Simulation summary

formula  symmetry  case  functional  remark  result
AlCuTeS  Cc, no. 9  -  r²SCAN  -  first-neighbor distance r(Al–S) 2.29 angstrom; first-neighbor distance r(Cu–S) 2.31 angstrom; first-neighbor distance r(Cu–Te) 2.59 angstrom
HfFeSi  Pnma  -  r²SCAN  -  phonon band centre 231 cm-1; Debye temperature from the mean phonon frequency 443 K; maximum phonon gap 71 cm-1; ZPE 43.0 meV atom⁻¹; specific heat at constant volume at 298 K 0.253 kJ/(kg K)
Hg2Mo2O7  P-1  at 600 K  r²SCAN  -  median vg (heat carriers, highest-κ direction) 1.9 km/s; median phonon scattering time for heat-carrying modes in the direction of best heat conduction 2.6 ps
BiSr3P  Pnma, no. 62  temp. 600 K  r2SCAN+rVV10  -  50% quantile of the κL-weighted phonon frequency distribution 35 cm-1; 90% quantile of the κL-weighted phonon frequency distribution 151 cm-1
CaGeS2  Pmc2_1, no. 26  temp. 300 K  r²SCAN  -  a-axis lattice thermal conductivity 3.4 W m⁻¹ K⁻¹; κL,b 2.6 W m⁻¹ K⁻¹; lattice part of the thermal conductivity along c 1.6 W m⁻¹ K⁻¹
BiP3O9  P2_1/c, no. 14  holes  HSE06+SOC  -  maximum PF/τ at 300 K 6.5 ×10¹⁰ W/(m K² s); maximum PF/τ at 600 K 11 ×10¹⁰ W/(m K² s); maximum PF/τ at 900 K 12 ×10¹⁰ W/(m K² s)
ZnSr2AsN  P2_1/m, no. 11  -  r²SCAN  -  mean onsite force constant of the strontium atoms 87 N/m; mean onsite force constant of the zinc atoms 142 N/m; mean onsite force constant of the arsenic atoms 98 N/m; mean onsite force constant of the nitrogen atoms 138 N/m
TlZr2C MAX phase  -  holes  r2SCAN+SOC  The undoped crystal's own electrons and holes change the coefficient by 10 μV/K or more up to 10²¹ per cm³ at 300 K, up to 10²¹ at 600 K and up to 10²¹ at 900 K, and the second set's often at heavier doping and lower temperature too. Those values hang on the overlap, and on giving electrons and holes the same relaxation time. r2SCAN can close a real gap. HSE06 gives these bands no gap  Seebeck coefficient at 300 K and a carrier concentration of 1e+18 cm⁻³ 10 μV/K; Seebeck coefficient at 300 K and a carrier concentration of 1e+19 cm⁻³ 10 μV/K; Seebeck coefficient at 300 K and a carrier concentration of 1e+20 cm⁻³ 11 μV/K; Seebeck coefficient at 300 K and a carrier concentration of 1e+21 cm⁻³ 10 μV/K